Computed values

* HfCl4 adsorbed on bare Rh(111), coverage 1.01 per nm², intact: rev-vdW-DF2 (remark: the same calculation in r2SCAN+rVV10 missed its lab check) adsorption energy (negative if bound) -2.19 eV
* SiH₄ on a (2×1)-O overlayer at threefold hollows on W(110), θ_O = 1/2 ML, coverage 0.88 per nm², intact: RPA@PBEsol//r²SCAN+rVV10 (remark: not checked against measurements; at best metastable, as a reacted form is lower in r2SCAN+rVV10) adsorption energy (negative if bound) -0.26 eV